- formerly bare TiN(100) after exchanging 5.6 N per nm² for Cl at 3 Cl per N, 0.71 nm² surface cell: r2SCAN+rVV10 (remark: a rebuilt layer, which a real surface needn't reach) Φ 5.76 eV, ΔWF vs. unmodified surface 2.96 eV
- MoP (P-6m2), freestanding NW (wire axis ∥ [0001], D = 1.56 nm), 42 atoms per unit cell, composition Mo$_{21}$P$_{21}$: PBEsol on rescaled r2SCAN geometries (remark: this method missed its lab check on elements' work functions) work function Φ 4.65 eV
- Br adsorbed on clean Au(100), coverage 0.7 nm⁻², 1.34 nm² surface cell: r2SCAN+rVV10 (remark: this method missed its lab check on level shifts) Φ 5.29 eV, ΔWF vs. unmodified surface 0.17 eV
- W (Im-3m), freestanding NW (wire axis ∥ [100], D = 1.01 nm), 16 atoms per unit cell: PBEsol on rescaled r2SCAN geometries (remark: this method missed its lab check on elements' work functions) work function Φ 4.22 eV
- initially unpassivated RuAl(110) with fluorine adsorbed to an areal density of 16.0 atoms/nm², 1.00 nm² surface cell: rev-vdW-DF2//r2SCAN+rVV10 (remark: a rebuilt layer, which a real surface needn't reach; r2SCAN+rVV10 missed its lab check on level shifts; r2SCAN+rVV10's magnetism here may be an artefact) Φ 6.18 eV, ΔWF vs. unmodified surface 1.26 eV
- Br adsorbed on clean Ru(0001), coverage 4.0 nm⁻², 0.76 nm² surface cell: r2SCAN+rVV10 (remark: this method missed its lab check on level shifts) Φ 4.69 eV, ΔWF vs. unmodified surface -0.39 eV
- Pd$_2$Si (P-62m), freestanding NW (wire axis ∥ [0001], D = 0.79 nm), 12 atoms per unit cell, composition Pd$_8$Si$_4$: RPBE on rescaled r2SCAN geometries (remark: this method missed its lab check on elements' work functions) work function Φ 4.43 eV
- CH$_3$C adsorbed on Ru/Si-terminated CsCl-type RuSi(110), surface cell area 0.97 nm²: rev-vdW-DF2 work function Φ at 6.2 nm⁻² 4.08 eV, mean net charge per adsorbate from Bader analysis, coverage 6.2 per nm² -1.15 e, work function Φ at 7.2 nm⁻² 3.98 eV, mean net charge per adsorbate from Bader analysis, coverage 7.2 per nm² -1.22 e, work function Φ at 8.2 nm⁻² 3.83 eV, mean net charge per adsorbate from Bader analysis, coverage 8.2 per nm² -1.16 e
- Mo(111) slab with a CN adsorbate layer, surface cell area 1.2 nm²: rev-vdW-DF2 work function Φ at 7.5 nm⁻² 4.89 eV, mean net charge per adsorbate from Bader analysis, coverage 7.5 per nm² -1.39 e, work function Φ at 9.2 nm⁻² 5.94 eV, mean net charge per adsorbate from Bader analysis, coverage 9.2 per nm² -1.28 e
- MoSi2 (I4/mmm), free-standing 1.17 nm thick (001) film, 9 atomic layers, both faces Si-terminated and cut 1.29 Å above the next Mo layer, with 9.7 O atoms/nm² adsorbed in an ordered layer on the top face: RPBE on rescaled r2SCAN geometries (remark: this method missed its lab check on elements' work functions; partly reconstructed from the ideal cut) WF (avg. of top and bottom faces) 4.66 eV
- Al$_2$Cu (I4/mcm), free-standing (101) slab, 0.37 nm thick,, slab of 6 atomic layers cleaved to leave Al 0.34 Å above the underlying Cu plane on each face: RPBE on rescaled r2SCAN geometries (remark: this method missed its lab check on elements' work functions) work function Φ 4.34 eV
- pseudomorphic Rh on Ni(100), 2 monolayers: r2SCAN+rVV10 WF 5.32 eV, shortest interfacial bond length to substrate Ni 2.58 Å, Bader atomic charge averaged over the first layer -0.05 e, top-layer spin magnetic moment per atom (Hirshfeld, absolute value) 0.14 μ_B, d-band centre of the outermost atomic layer, referenced to the Fermi energy -2.16 eV
- TaP (I4$_1$md), freestanding NW (wire axis ∥ [100], D = 0.6 nm), 6 atoms per unit cell, composition Ta$_3$P$_3$: PBEsol on rescaled r2SCAN geometries (remark: this method missed its lab check on elements' work functions) work function Φ 4.10 eV
- overlayer of H atoms on C49-TiSi$_2$(021) (Si termination, a < c < b), surface cell area 1.36 nm²: rev-vdW-DF2 (remark: lies above a mixture of thinner and denser layers in rev-vdW-DF2) work function Φ at 7.4 nm⁻² 4.55 eV, mean net charge per adsorbate from Bader analysis, coverage 7.4 per nm² -0.61 e
- an adlayer of atomic C on Si-terminated IrSi(011) (axes b < a < c), 1.57 nm² cell: rev-vdW-DF2 (remark: the surface itself rearranges) work function Φ at 5.1 nm⁻² 4.88 eV, mean net charge per adsorbate from Bader analysis, coverage 5.1 per nm² -1.68 e
- adsorption layer of SiH$_3$ on the (210) facet of TiSi (silicon termination, cell edges b < c < a), surface cell area 0.97 nm²: rev-vdW-DF2 work function Φ at 1.0 nm⁻² 4.35 eV, mean net charge per adsorbate from Bader analysis, coverage 1.0 per nm² -0.44 e, work function Φ at 2.1 nm⁻² 4.22 eV, mean net charge per adsorbate from Bader analysis, coverage 2.1 per nm² -0.48 e, work function Φ at 3.1 nm⁻² 4.08 eV, mean net charge per adsorbate from Bader analysis, coverage 3.1 per nm² -0.48 e